Calculated properties

Crystal  Space group  Case  Theory  Remark  Result
wurtzite gallium mononitride  P6₃mc, No. 186  Ge substitutional on N, spin state with total moment 1 μB for defect charge 0 and 0 μB for defect charge -1  r2SCAN  such values missed their lab check  E(q = 0, R_eq of q = -1) − E(q = 0, R_eq of q = 0) 0.46 eV; Huang-Rhys parameter for charge state 0, from the relaxed geometry of charge state -1 11; ħω_eff, charge state q = 0, along the 0/-1 configuration coordinate 33 meV; E(q = -1, R_eq of q = 0) − E(q = -1, R_eq of q = -1) 0.49 eV; Huang-Rhys parameter for charge state -1, from the relaxed geometry of charge state 0 12; ħω_eff, charge state q = -1, along the 0/-1 configuration coordinate 35 meV
scission of the Si-N bond of Si(NHSiH₃)F₂-NHSiH₃ (a Si3N4 model cluster) by OH⁻ in aqueous solution  -  1 M etchant, 3 more waters treated explicitly, associative channel  PBE0-D3(BJ)/SMD//B3LYP-D4  this method missed its lab check; in ωB97M-V/SMD it lies below a neighboring minimum, so is no barrier from that side  Gibbs free energy change from the isolated reactants to the third transition state (coupled Si-N cleavage and H transfer) at 25 °C 2.3 kJ mol⁻¹
SiOC(CH₃)(CHC(CH₃)(O))* → acac* + Si* on the Mo(111) surface  -  acac: acetylacetonate  harmonic transition-state theory on optB88-vdW//rev-vdW-DF2  the same calculation in rev-vdW-DF2 missed its lab check on barriers; the barrier may be too low, as DFT didn't follow the whole path  log10(k_1/s⁻¹), forward step, T = 200 °C 8.8; log10(k_1/s⁻¹), forward step, T = 300 °C 9.6; log10(k_1/s⁻¹), forward step, T = 400 °C 10.1; log10 of the reverse rate constant in s⁻¹ at 300 °C, per site at unit coverages 3.0
α-quartz SiO2  P3221  B on Si's site next to N on O's site, charge +1, C1 symmetry, local vibrational mode: the highest of 3  r2SCAN  its lab check passed, but had no case like this  harmonic wavenumber ν̃ 1508 cm⁻¹; harmonic vibrational frequency with the defect's ¹¹B replaced by ¹⁰B 1556 cm⁻¹
polar o-ZrO₂ with 12.5% of the cations replaced by Y and 3.12% of the O sites left vacant as compensation  -  (111) film, in-plane biaxial strain 0%, a single quasi-random Zr₂₈Y₄O₆₂ configuration  r2SCAN+rVV10  a more distorted form of the stress-free polar phase is lower  density 5.822 g/cc; effective frequency of the polar phonons 286 cm⁻¹
Ni₄YB  P6/mmm, No. 191  DFT-r2SCAN optimised crystal structure  r2SCAN + spin-orbit coupling  -  product of bulk resistivity and electron mean free path for current along a, with constant mean free path 24.9 ×10⁻¹⁶ Ω m²; resistivity–mean free path product for transport along c, constant-λ approximation 9.27 ×10⁻¹⁶ Ω m²; ρλ (constant λ, from direction-averaged σ) 15.9 ×10⁻¹⁶ Ω m²
F2 adsorbed on bare Si(100), with buckled dimers (p(2×2))  -  coverage 0.85 per nm², reacted: split into 2 × F (on Si), 1 F-F bond opened  RPBE-D3//r2SCAN+rVV10  the same calculation in r2SCAN+rVV10 missed its lab check  E_ads for reactive adsorption from the gas phase (negative if exothermic) -8.82 eV
low-density amorphous InGaZnO₄ (4.75 g/cm³)  -  Ga atom (bonded to 4 O; 3.82 Å from the defect) at interstitial H (charge -1; as a hydroxyl; nearest metals Zn at 2.5 Å, In at 2.6 Å, Zn at 2.6 Å, In at 3.0 Å and Zn at 3.0 Å)  r2SCAN  such values missed their lab check; a learned potential made the glass; it may ionize in a larger cell; metals trap two of the electrons, and in HSE06 such forms are almost never as stable as charge +1; the sign means little, as η is near 1  ⁷¹Ga C_Q 8.7 MHz; asymmetry parameter η of the electric field gradient tensor 0.92
In-doped wurtzite Al₀.₇₅Sc₀.₂₅N with In on 8.33% of cation sites  -  no applied stress, one SQS realization with cell contents Al₃₂Sc₁₂In₄N₄₈  r2SCAN  -  clamped static relative permittivity perpendicular to the c axis 9.39; clamped static relative permittivity along the c axis 12.12
4H-SiC  P63mc  interstitial Pt, net spin 0 μB at charge +2 and 1 μB at charge +1  r2SCAN  such values missed their lab check  emission bandwidth at 0 K for electron capture by a center of charge +2 0.28 eV
bare NiSi(010), in the setting Pnma, whose b is the shortest axis  -  C atom (bonded to 3 H and C) of intact adsorbed HNEtMe, coverage 0.89 per nm²  r2SCAN on r2SCAN+rVV10 geometries  the thin slab distorts; the surface is metastable, as it has a lower form; the hole is probably overscreened in this small cell  C Bader charge (core-hole state, incl. hole charge) -1.13 e; adsorbate Bader electron gain in the core-hole state (overstates charge transfer) 0.37
gaseous [Zn(Me-amd)2]2  -  Me-amd: N,N'-dimethylacetamidinato  PBE0-D3(BJ)  -  d_min(Zn-N), central atom to ligand 1.969 angstrom; longest Zn-N bond length, centre to ligand 2.079 angstrom; intrinsic atomic orbital partial charge on the central zinc 1.42 e; q_Bader(Zn), central atom 1.20 e; through-space distance between the two central atoms 2.903 angstrom
NH₂/NH-terminated β-Si₃N₄(0001) (6.0 NH₂ nm⁻², 6.0 NH nm⁻²)  -  band of the symmetric N-H stretch of NH2 bonded to Si (one mode per cell) at the reacting site before the step N-HfCl3* + NH3 → N-HfCl2(NH2)* + HCl (earlier: HfCl4 binds at N-H and loses Cl as HCl), 1.5 nm² supercell  rev-vdW-DF2  -  bond length averaged over the stretching bonds 1.018 angstrom
SnF₄ (001) surface  -  reaction Sn* + 4 F* + NH3(g) → Sn vacancy + SnF4(NH3)(g) at a top Sn atom (originally bonded to 6 F), surface unit cell of 1.65 nm²  HSE06-D3(BJ)//r2SCAN+rVV10  not checked against measurements  overall reaction energy, normalized per atom removed 2.77 eV
polar orthorhombic (Pca21) Hf0.5Zr0.5O2 with Ga on 3.12% of the cation sites and F on 1.56% of the anion sites  -  stress-free, one quasi-random Zr16Hf15GaO63F cell, lowest unconstrained path found for polarization reversal in 32 formula units  LDA  not checked against measurements; its saddle is one of uniform reversal  transition-state energy for polarization switching, relative to the initial polar state 44.6 meV per formula unit
amorphous In-Ga-Zn-O (In:Ga:Zn = 1:3:6)  -  In atom (with a share of the trapped electrons; neighbours O at 2.14, 2.20, 2.27 and 2.35 Å; nearest metal Zn at 2.58 Å; 3.4 Å from the defect) at an O vacancy holding one H (charge -1; as H on metal; the missing O was bonded to 1 In, 1 Ga and 1 Zn; nearest metals Ga at 2.1 Å, Zn at 2.3 Å, Zn at 3.1 Å, In at 3.4 Å and Zn at 3.5 Å)  LAK on r2SCAN geometries  such values missed their lab check, which had only other elements; a learned potential made the glass; it may ionize in a larger cell; metals trap two of the electrons, and in HSE06 such forms are almost never as stable as charge +1  ¹¹⁵In NQCC (C_Q) 237 MHz; asymmetry parameter η of the electric field gradient tensor 0.43